1. Mg2Si2As3P in C2: r²SCAN κL along a at room temperature (BTE, r2SCAN) 18.12 W/m·K, lattice contribution to the thermal conductivity along b at room temperature (Boltzmann transport, r2SCAN meta-GGA) 17.09 W/m·K, lattice thermal conductivity along [001] at room temperature obtained by solving the BTE with r2SCAN force constants 17.75 W/m·K, Λ at κ_cum/κL = 0.5 (r2SCAN phonon BTE, 300 K) 220.4 nm, average LTC at room temperature excluding isotope scattering, from r2SCAN Boltzmann transport calculations 17.92 W/m·K, r2SCAN BTE 4ph share of heat-carrying phonon scattering at room temperature 7.4 %
2. Pb2O3 in P21/c: r²SCAN κL along a at room temperature (BTE, r2SCAN) 1.79 W/m·K, lattice contribution to the thermal conductivity along b at room temperature (Boltzmann transport, r2SCAN meta-GGA) 2.14 W/m·K, lattice thermal conductivity along [001] at room temperature obtained by solving the BTE with r2SCAN force constants 2.06 W/m·K, Λ at κ_cum/κL = 0.5 (r2SCAN phonon BTE, 300 K) 17.4 nm, average LTC at room temperature excluding isotope scattering, from r2SCAN Boltzmann transport calculations 1.99 W/m·K, r2SCAN BTE 4ph share of heat-carrying phonon scattering at room temperature 8.5 %